Simulation summary

Calculations on solid Ca(C14H23)2(thf) (C14H23 has SMILES CC(C)c1cc(C(C)C)c(C(C)C)[cH-]1) (hypothetical C2/c molecular crystal with 2 formula units in the primitive cell, packing taken from the Sr analog) with rev-vdW-DF2 yield a d_avg(Ca–O) of 2.444 Å, a d_avg(Ca–C) of 2.697 Å, a smallest intermolecular H–H separation of 2.08 Å, a closest intermolecular C···H contact of 2.91 Å and a smallest intermolecular C–C separation of 3.68 Å.